Q: What does HSE06 hybrid DFT give for C8H16Au2N8Zn in C2/m?
A: The electronic contribution to the dielectric constant is 3.09, the refractive index is 1.76, the optical birefringence is 0.229, the electronic zero-frequency reflectivity R(0) is 0.076 and the electronic dipole polarizability is 35.1 Å³ per formula unit.

Task: estimate the HSE06 hybrid DFT result for CoSnF4 in P-1.
Answer: electronic contribution to the dielectric constant 3.05, refractive index 1.75, optical birefringence 0.091, electronic zero-frequency reflectivity R(0) 0.074 and electronic dipole polarizability 8.03 Å³ per formula unit